DFT results

We ran r2SCAN on Pt2Si (space group I4/mmm) (in shear on (010) along [100], other stresses relaxed) (remark: this method missed its lab check) and found that its theoretical strength as a fraction of the shear modulus (τth/μ) is 0.038.